Calculated properties

crystal; space group; functional; formation energy per atom [eV per atom]
ScInAl2N4; R3m; PBEsol; -1.06
tetragonal BaGa₂Te₄; #125; r2SCAN+D3(BJ)-ATM; -0.94
tetragonal PbCd₄SeTe₄; #139; r2SCAN; -0.45
tetragonal MgMo₂Si₂; #127; HSE06; -0.38